[r2SCAN] monoclinic Y6GeAs5 (C2/m, monoclinic): worst-axis ρ0λ = 35.7 ×10⁻¹⁶ Ω m²
[r2SCAN] trigonal Sc2Pd3Ga (P-3m1, trigonal): worst-axis ρ0λ = 13.9 ×10⁻¹⁶ Ω m²
[r2SCAN] orthorhombic Sc6Mg2Co (Amm2, orthorhombic): worst-axis ρ0λ = 47.4 ×10⁻¹⁶ Ω m², transport spin polarization Pt = 20 %
[r2SCAN] orthorhombic Mg6NiAg5 (Immm, orthorhombic): worst-axis ρ0λ = 11.3 ×10⁻¹⁶ Ω m²